Cr5MgTe8 in F-43m; WC; density of states within about 0.4 eV of the Fermi level 0.269 states/eV per atom; spin polarisation near the Fermi level 89.07 %; largest spin moment on one atom 4.015 μB
In4Ni5Mn in P4/mmm; DFT (PBEsol); formation energy -0.1 eV/atom
Yb2O2Te in P-3m1, at 3 GPa; LAK (remark: 4f levels left out); hole mass (harmonic mean over directions) 0.361 m_e
corundum-type divanadium trioxide in R-3c, -0.5% biaxial strain in the (11-20) plane; MACE-MPA-0 (machine-learned potential); energy relative to the unstrained cell 0.390 meV/atom; mean in-plane stress, positive in tension -1.162 GPa
BaSbAsO6 in P-31m; GW (G₀W₀@r²SCAN); theoretical band gap 5.4 eV
Au2V in Cmcm, -1.5% uniaxial strain along [100]; DFT (PBEsol); net magnetic moment 0.0 μB/atom
FeRh2Nb in P4/mmm; rVV10; net magnetic moment 0.8 μB/atom
AlIr2Mn2Ti2Ge in P-4m2; r2SCAN meta-GGA; net magnetic moment 0.1 μB/atom
MnCoZn2 in I4/mmm; r2SCAN meta-GGA; elastic constant C33 185.0 GPa; elastic constant C44 92.79 GPa; largest spin moment on one atom 3.691 μB; orbital moment of the most magnetic element 0.007 μB
Cu2Sn2P3Sb in C2; r2SCAN meta-GGA; formation energy 0.0 eV/atom
Nb2MnFeIr2Al2 in P-4m2, +1.5% biaxial strain in the (001) plane; DFT-LDA; density of states within about 0.2 eV of the Fermi level 0.335 states/eV per atom; spin polarisation near the Fermi level 58.85 %; largest spin moment on one atom 1.040 μB; energy relative to the unstrained cell 6.396 meV/atom; mean in-plane stress, positive in tension 4.839 GPa
Sn4S3Te in C2/m, on the lattice of Ge4S3Te; BLYP; density of states within about 0.2 eV of the Fermi level 0.030 states/eV per atom